GeSi7C8 [Pm]
functional: r2SCAN
direction-averaged hole mass mh (harmonic mean): 0.674 mₑ

YSc2Ga2N5 (yttrium scandium gallium nitride) [R-3m]
functional: PBE
direction-averaged hole mass mh (harmonic mean): 0.629 mₑ

Ge2SbScTe5 [P3m1]
functional: rVV10
direction-averaged hole mass mh (harmonic mean): 0.155 mₑ

HfZrO4 (hafnium zirconium oxide) [P21212]
functional: LAK
direction-averaged hole mass mh (harmonic mean): 2.655 mₑ

CdV2O6 (cadmium vanadium oxide) [C2/m]
functional: LAK
direction-averaged hole mass mh (harmonic mean): 2.641 mₑ

CdI2-type MgI2 [P-3m1], +1% biaxial strain in the (0001) plane
functional: LDA
direction-averaged hole mass mh (harmonic mean): 0.499 mₑ
elastic strain energy: 1.221 meV/atom
average in-plane stress (tensile positive): 0.603 GPa

B-Nb2O5 [C2/c], -1.6% uniaxial strain along [010]
functional: PBEsol
direction-averaged hole mass mh (harmonic mean): 3.209 mₑ
elastic strain energy: 1.408 meV/atom
uniaxial stress σ (positive in tension): -2.349 GPa

half-Heusler TiPtGe [F-43m], +0.8% biaxial strain in the (001) plane
functional: PBE
direction-averaged hole mass mh (harmonic mean): 0.639 mₑ
elastic strain energy: 1.272 meV/atom
average in-plane stress (tensile positive): 1.413 GPa

CaCd2As2 (calcium cadmium arsenide) [P-3m1], -1.5% biaxial strain in the (0001) plane
functional: PBEsol+D3
direction-averaged hole mass mh (harmonic mean): 0.094 mₑ
elastic strain energy: 4.324 meV/atom
average in-plane stress (tensile positive): -2.093 GPa

cubic CaHfO3
functional: PBEsol
remark: doubtful
direction-averaged hole mass mh (harmonic mean): 1.313 mₑ

KLaZr2O6 (potassium lanthanum zirconium oxide) [P4/mmm]
functional: PBE
remark: doubtful
direction-averaged hole mass mh (harmonic mean): 1.312 mₑ

ZnSnO2 (zinc tin oxide) [P4mm]
functional: PBEsol+D3
direction-averaged hole mass mh (harmonic mean): 0.946 mₑ

K2LiVS4 (potassium lithium vanadium sulfide) [Fddd], -1% biaxial strain in the (001) plane
functional: LDA
direction-averaged hole mass mh (harmonic mean): 1.542 mₑ
elastic strain energy: 0.702 meV/atom
average in-plane stress (tensile positive): -0.501 GPa

ilmenite-type MgGeO3, +1.5% uniaxial strain along [11-20]
functional: r2SCAN
remark: doubtful
direction-averaged hole mass mh (harmonic mean): 1.971 mₑ

BaCaZr2O6 (barium calcium zirconium oxide) [I-42m]
functional: LDA
direction-averaged hole mass mh (harmonic mean): 1.226 mₑ

beta-Li3PO4, +2.4% uniaxial strain along [001], other dimensions held
functional: PBE
direction-averaged hole mass mh (harmonic mean): 3.489 mₑ
elastic strain energy: 1.924 meV/atom
uniaxial stress σ (positive in tension): 3.140 GPa

Sn4Se5S3 [Cm]
functional: LDA
direction-averaged hole mass mh (harmonic mean): 0.745 mₑ

antifluorite K2Te
functional: PBEsol
remark: doubtful
direction-averaged hole mass mh (harmonic mean): 2.436 mₑ

SiO2 [P6322], +2.4% biaxial strain in the (0001) plane
functional: PBE
remark: doubtful
direction-averaged hole mass mh (harmonic mean): 1.696 mₑ

Cs4HgP2 (cesium mercury phosphide) [R-3m]
functional: PBEsol
direction-averaged hole mass mh (harmonic mean): 1.060 mₑ
modulus of rigidity (Hill average): 6.43 GPa
Young's modulus E in the Hill approximation: 16.79 GPa
single-crystal elastic constant C11: 24.23 GPa
single-crystal elastic constant C12: 10.14 GPa

Cu2InAlO4 [R-3m]
functional: LDA+U
remark: doubtful
direction-averaged hole mass mh (harmonic mean): 2.391 mₑ

K4ZnAsP [R3m], +3% uniaxial strain along [11-20]
functional: PBEsol
remark: doubtful
direction-averaged hole mass mh (harmonic mean): 2.140 mₑ

MgZnO2 (magnesium zinc oxide) [Pmn21], +1% biaxial strain in the (001) plane
functional: PBEsol
direction-averaged hole mass mh (harmonic mean): 0.834 mₑ
elastic strain energy: 1.330 meV/atom
average in-plane stress (tensile positive): 1.902 GPa

Mg4HfSiO8 [C2/m], at 16 GPa
functional: r2SCAN
remark: doubtful
direction-averaged hole mass mh (harmonic mean): 3.376 mₑ